Simulation summary

With DFT (r2SCAN), we obtain for β1-InMg3 an average Bader volume of Mg of 10.8 Å³ and an average Bader volume of In of 56.4 Å³.
With hybrid DFT (HSE06), we obtain for Ag2Te (Pmmn, #59) a calculated smallest direct gap of 0.10 eV and a calculated band gap including spin-orbit coupling of 0.00 eV. In experiments on Ag2Te (P21/c), the band gap is 0.06 eV.